hexagonal MnCoGe (#194), iron substituting for manganese (Fe_Mn), 16.7% Fe
functional: DFT (PBEsol)
D(E) averaged from about 0.4 eV below to about 0.4 eV above E_F: 0.826 states/eV per atom
spin polarisation near the Fermi level: -17.47 %
net spin magnetization integrated over the cell: 16.95 μB
maximum local spin moment: 2.689 μB

AlTaC2 (#156)
functional: hybrid DFT (HSE06)
D(E) averaged from about 0.4 eV below to about 0.4 eV above E_F: 0.066 states/eV per atom

BaMgCu2 (R-3m)
functional: hybrid DFT (HSE06)
D(E) averaged from about 0.4 eV below to about 0.4 eV above E_F: 0.458 states/eV per atom

Mg2Pt9Sb (#123), cadmium substituting for magnesium (Cd_Mg), 1 in 8
functional: optPBE-vdW
D(E) averaged from about 0.4 eV below to about 0.4 eV above E_F: 0.665 states/eV per atom